When Na₃PoF (Pm3̄m) is calculated with HSE06 hybrid DFT, the calculated band gap is 2.19 eV.
We ran SevenNet-l3i5 (machine-learned potential) on CaRuAs (P6̄m2) and found that its lowest optical phonon at the zone centre (negative if imaginary) is 50.07 cm⁻¹.
When CsCuTe (P6̄m2) is calculated with r2SCAN meta-GGA, the energy of formation is -0.70 eV per atom.
We ran r2SCAN meta-GGA on LaAs2O4I (P4/mmm) and found that its density of states within about 0.2 eV of the Fermi level is 0.063 states/eV per atom.